Computed values

r2SCAN on HSE06 geometries run on rock-salt magnesium monoxide, v_O–v_Mg complex, charge -1, spin 1/2, about C4v symmetry, nucleus: Mg with 5 O at 2.04 to 2.09 Å, with the most spin finished: ²⁵Mg quadrupolar coupling constant CQ = 3.99 MHz, spin density integrated over the atom's Voronoi cell = 0.175 electrons